Computed values

* orthorhombic nickel germanide, (100) facet, 10.6 Å film: DFT (PBE) work function 4.7 eV
* PdCo2Si6 in P-3m1, (10-10) facet, 6.5 Å film: DFT (PBEsol) work function 5.0 eV
* Hf2ZrTi2N5 in Imm2, (010) surface, 6.6 Å film: DFT-LDA work function 2.6 eV
* Ti7C2N5 in C2/m, (001) facet, 13.2 Å film: RPBE work function 2.6 eV